DFT results

Calculations on Mg substituting for Be in BeP2 (space group P41212) (1 in 16) with HSE yield a computed widest gap near the Fermi level of 1.812 eV and a computed gap between filled and empty levels of 1.812 eV.
With r2SCAN-L, we obtain for Cd substituting for La in orthorhombic LaTiO3 (space group Pnma) (25% Cd) a density of states within about 0.4 eV of the Fermi level of 0.466 states/eV per atom.
Calculations on gold-site zinc (10-fold site) in tetragonal magnesium gold arsenide (MgAu$_5$As) (space group P4/mmm, no. 123) (substitution level 1/20) with r2SCAN+rVV10 (remark: doubtful: it includes the strain energy of another functional's geometry) yield a substitution energy of -0.3 eV.
Calculations on tetragonal intermetallic RuPtNi$_2$ (space group P4/mmm, no. 123) with GGA-PBEsol yield a lowest optical phonon at the zone centre (negative if imaginary) of 102.1 cm⁻¹.
Calculations on a neutral palladium-site vacancy in monoclinic intermetallic PdZn$_3$ (space group C2/m, no. 12) (in the palladium-rich limit, using a cell of 32 atoms) with GAM (remark: doubtful: it includes the strain energy of another functional's geometry) yield a defect formation energy of 2.4 eV.
Calculations on a film with its surfaces parallel to the (110) planes of intermetallic Ta$_3$Nb$_4$Rh (thickness ≈ 9 Å, Zr substituted for the outermost Nb) with HISS yield a density of states within about 0.2 eV of the Fermi level of 0.902 states/eV per atom.
Calculations on the monoclinic intermetallic ScZr$_2$Au$_6$ (1 0 0) surface (space group C2/m, no. 12) (slab thickness = 8.6 Å) with r²SCAN yield a work function of 3.8 eV.
Calculations on a neutral iron-site vacancy in cubic intermetallic ZrFe (space group Pm$\bar{3}$m, no. 221) (32-atom simulation cell) with r²SCAN (remark: doubtful) yield a net spin moment of the cell of 9.43 μB.
With HSE, we obtain for the neutral oxygen interstitial in layered perovskite F$_4$K$_2$Zn (pure-element reservoirs, 35-atom supercell) (remark: doubtful: it includes the strain energy of another functional's geometry) a defect formation energy of 2.7 eV.
With GGA-PBEsol, we obtain for the rhombohedral intermetallic CoNi$_3$ (10$\bar{1}$0) surface (space group R$\bar{3}$m, no. 166) (slab thickness = 4.9 Å) a work function of 4.8 eV.
Calculations on Bi substituting for Sn (next to 3 S and 3 Te) in SnGe2STe2 (space group Pm) (1 in 4) with HSE yield a computed widest gap near the Fermi level of 0.415 eV and a computed gap between filled and empty levels of 0.000 eV.
Calculations on Mg2Ir3Sb (space group P-3m1) with HSE yield a density of states within about 0.2 eV of the Fermi level of 0.252 states/eV per atom.
Calculations on a neutral Sr vacancy in NaSrAs (space group F-43m) (24-atom cell, from the pure elements) with GGA-PBEsol yield a defect formation energy of 4.4 eV.
With DFT-LDA, we obtain for the (0 1 0) surface of monoclinic tantalum niobium phosphide (TaNbP$_2$) (space group Pc, no. 7) (slab thickness = 4.7 Å) (remark: doubtful) a work function of 4.7 eV.
Calculations on nitrogen-site carbon (next to 6 W) in hexagonal tungsten molybdenum nitride (W$_2$MoN$_3$) (space group P$\bar{6}$m2, no. 187) (substitution level 1/12) with AM05 (remark: doubtful: it includes the strain energy of another functional's geometry) yield a substitution energy of -0.1 eV.
Calculations on the (1 0 0) surface of orthorhombic barium strontium rhodium oxide (BaSr$_2$RhO$_5$) (space group Immm, no. 71) (slab thickness = 3.8 Å) with GGA-PBEsol yield a net moment of 0.1 μB/atom.
With HSE12s, we obtain for the tetragonal intermetallic FeCoPt (1 0 0) surface (space group I4mm, no. 107) (slab thickness = 5.3 Å) a computed band gap of 0.0 eV.
With TM, we obtain for a neutral Ru vacancy in HfCrRuAl (space group F-43m) (32-atom cell, from the pure elements) a defect formation energy of 3.5 eV.
Calculations on silicon-site antimony in tetragonal niobium nickel silicide (NbNi$_9$Si$_2$) (space group P4/mmm, no. 123) (substitution level 1/8) with BLYP (remark: doubtful: it includes the strain energy of another functional's geometry) yield a substitution energy of 2.0 eV.
With DFT-LDA, we obtain for monoclinic intermetallic Ni$_4$AgPdSn$_8$ (space group C2/m, no. 12) (remark: doubtful: it includes the strain energy of another functional's geometry) an energy of formation of -0.3 eV/atom.
Calculations on the (10-10) surface of Ir5Co (space group P-62m) (12.1 Å film) with r²SCAN (remark: not the ground state; doubtful) yield a work function of 5.0 eV.
With SevenNet-0 (machine-learned potential), we obtain for a neutral lithium-site vacancy (next to 8 Li) in cubic intermetallic Li$_3$Tl (space group Fm$\bar{3}$m, no. 225) (in the lithium-rich limit, using a cell of 32 atoms) a defect formation energy of 0.6 eV.
Calculations on selenium-site arsenic (site 6 of 7) in monoclinic MoSSe$_7$W$_3$ (space group Pm, no. 6) (substitution level 1/14) with MS1 (remark: doubtful: it includes the strain energy of another functional's geometry) yield a substitution energy of 1.6 eV.
With MS1, we obtain for orthorhombic nickel silicide (NiSi) (space group Pmmn, no. 59) a density of states within about 0.4 eV of the Fermi level of 0.260 states/eV per atom.
Calculations on molybdenum-site lead (site 2 of 4) in cubic intermetallic TaMo$_{15}$ (space group Pm$\bar{3}$m, no. 221) (substitution level 1/30) with r2SCAN+SOC yield a density of states within about 0.4 eV of the Fermi level of 0.539 states/eV per atom.
In the lab, IK (Fm-3m) shows a longitudinal speed of sound of 2.57 km/s (298 K), a transverse speed of sound of 1.371 km/s (NaCl structure, polycrystal, derived from elastic constants and density, VRH average) and a Debye temperature of 132 K (cubic). With PET-OMAD-S (machine-learned potential), we obtain for rock-salt IK a longitudinal speed of sound in a polycrystal of 2.463 km/s, a transverse speed of sound in a polycrystal of 1.300 km/s and an elastic Debye temperature of 123.5 K.
Calculations on tetragonal intermetallic Sc$_2$HfGa$_5$ (space group I4mm, no. 107) with GGA-PBEsol yield a density of states within about 0.4 eV of the Fermi level of 0.474 states/eV per atom.
With GGA-PBEsol, we obtain for Hf8Zr2C7N (space group Cc) (far pair) a density of states within about 0.4 eV of the Fermi level of 0.298 states/eV per atom.
With HISS, we obtain for neutral copper on the gallium site (5-fold site) in tetragonal intermetallic La$_2$Cu$_4$Ga$_3$Sn (space group P$\bar{4}$m2, no. 115) (30-atom simulation cell) a density of states within about 0.4 eV of the Fermi level of 0.408 states/eV per atom.
With r2SCAN+rVV10, we obtain for a neutral vanadium-site vacancy (next to 2 Al and 6 V) in orthorhombic intermetallic V$_7$Al (space group Cmmm, no. 65) (32-atom simulation cell) a density of states within about 0.4 eV of the Fermi level of 1.209 states/eV per atom.
With r²SCAN, we obtain for the (11$\bar{2}$0) surface of trigonal hafnium cobalt phosphide (HfCo$_2$P$_2$) (space group P$\bar{3}$m1, no. 164) (slab thickness = 12.7 Å) a surface energy of 2.1 J/m2.
Calculations on the (100) surface of CaRuGa2 (space group Pnma) (3.7 Å film) with r2SCAN+SOC yield a work function of 3.9 eV.